First-principles data

When Ba3CaAs2F2 (P21, #4) is calculated with HSE06+D3, the magnetic moment is 0.00 μ_B/atom.
When Y6In3O2 (I4/mmm, #139) is calculated with r2SCAN+rVV10, the magnetic moment is 0.00 μ_B/atom.
When In2Zr6P3S6 (P63/m) is calculated with r²SCAN, the magnetic moment is 0.00 μ_B/atom.
We ran GGA-PBEsol on 2H-copper aluminum oxide (P63/mmc, #194) and found that its magnetic moment is 0.00 μ_B/atom.
When IrTa7Nb7ReO40 (P1, #1) is calculated with r2SCANh, the magnetic moment is 0.00 μ_B/atom.
We ran r²SCAN on RuPd4Al4Sn2 (P-3m1) and found that its magnetic moment is 0.00 μ_B/atom.
When Sc2CuS (Cmcm, #63) is calculated with r2SCAN+rVV10, the magnetic moment is 0.00 μ_B/atom.
When Ni2ZnGaGe2 (R3m) is calculated with GGA-PBEsol, the magnetic moment is 0.00 μ_B/atom.
We ran r²SCAN on Hf3ZrCN3 (Pm-3m) and found that its magnetic moment is 0.00 μ_B/atom.
We ran r2SCAN+rVV10 on Li7Be4Mo9Si14N36 (Cm, #8) and found that its magnetic moment is 0.00 μ_B/atom.
We ran r²SCAN on Zr3NbMoMnGe3 (Pmn21, #31) and found that its magnetic moment is 0.00 μ_B/atom.
When NaAgSnTe2 (P4/nmm, #129) is calculated with r2SCAN+rVV10, the magnetic moment is 0.00 μ_B/atom.
We ran r2SCAN+U on LiCa6Co(SeO3)8 (I-4) (remark: the magnetic order is undecided) and found that its magnetic moment is 0.10 μ_B/atom.
When Zr5W3Re4Si6 (Amm2, #38) is calculated with r²SCAN, the magnetic moment is 0.00 μ_B/atom.
We ran r²SCAN on CaAuTlIn (Pmma, #51) and found that its magnetic moment is 0.00 μ_B/atom.
When Li2CuAl (Pmmm, #47) is calculated with GGA-PBEsol, the magnetic moment is 0.00 μ_B/atom.